First-principles data

Task: estimate the transition-state theory on optB88-vdW//r2SCAN+rVV10 (no better than guessing on published processes) result for the initial uptake of MoCl5 after the inhibitor acetylacetone (enol) (100 Pa; a full layer wherever it stays) on bare Mo(110) versus β-Si3N4(0001) with 6.0 OH and 6.0 NH per nm² (precursor at 10 Pa) (remark: r2SCAN+rVV10 missed its lab check on sticking probabilities; first steps on ideal surfaces, not a film's selectivity; the limits are for a further step that takes 1 s or no time; the slab has a lower form; this approach missed its lab check on selectivity; uptake on Mo(110) is rough; uptake on hydroxylated Si3N4 may be too high).
Answer: lower limit of log10 of the uptake rate on Mo(110) over that on hydroxylated Si3N4 at 250 °C -4.6, lower limit of log10 of the uptake rate on Mo(110) over that on hydroxylated Si3N4 at 400 °C -3.4, lower limit of log10 of the uptake rate on Mo(110) over that on hydroxylated Si3N4 at 550 °C -5.3, upper bound on log10 of the Mo(110):hydroxylated Si3N4 uptake-rate ratio at 250 °C 4.1, upper bound on log10 of the Mo(110):hydroxylated Si3N4 uptake-rate ratio at 400 °C 2.6 and upper bound on log10 of the Mo(110):hydroxylated Si3N4 uptake-rate ratio at 550 °C 2.0